{"compound": "RbAu2PSe4", "space_group": "I222", "system": "+1.5% biaxial strain in the (001) plane", "method": "DFT-HSE06", "average volume per atom [Å³/atom]": 31.5}
{"compound": "Fe8Ag", "space_group": "I4/mmm", "system": "-1.2% biaxial strain parallel to (001)", "method": "DFT-PBEsol", "average volume per atom [Å³/atom]": 11.7}